First-principles data

When Cs2ZrI6O18 in R-3 is calculated with r2SCAN meta-GGA, the maximum polar-mode LO frequency ω_LO is 836 cm-1.
We ran r2SCAN meta-GGA on YLa3O6 in R-3 and found that its maximum polar-mode LO frequency ω_LO is 566 cm-1.
When MgMnTiP3O12 in Cc is calculated with PBEsol+U, the maximum polar-mode LO frequency ω_LO is 1236 cm-1.
We ran r2SCAN meta-GGA on ZnBa2F6 in I4/mmm and found that its maximum polar-mode LO frequency ω_LO is 502 cm-1.